First-principles data

Formula  Space group  Method  Result
FeB-type YPt  Pnma  PBEsol  temperature coefficient of the phonon-limited resistivity at 300 K 0.35 % per K
Li2AgGa  #216  PBEsol  temperature coefficient of the phonon-limited resistivity at 300 K 0.37 % per K; weight resistivity due to phonon scattering (T = 300 K) 40.9 μΩ cm g/cm³
LiN  Immm  PBEsol  temperature coefficient of the phonon-limited resistivity at 300 K 0.44 % per K
LiAu3  #221  PBEsol  temperature coefficient of the phonon-limited resistivity at 300 K 0.35 % per K